Simulation summary

According to r²SCAN+rVV10, Mg2Ni6B (Fm-3m) (remark: the magnetic order is undecided) has a magnetic moment per atom of 0.1 μB/atom.
According to DFT (r2SCAN), Mg2AgGa3 (Cmcm) has a volumetric mass density of 5.57 g/cm^3, a decomposition energy (negative if stable) of 70 meV atom⁻¹, an energy of cohesion of 2.55 eV per atom and a N(E<sub>F</sub>) of 0.29 per eV per atom.
According to DFT (r2SCAN), Au<sub>3</sub>Pd<sub>4</sub> (R-3m) has a bulk modulus B<sub>0</sub> of 168 GPa.
At the rev-vdW-DF2 level, 1T-hafnium ditelluride shows a mean atomic volume of 30 Å³ per atom.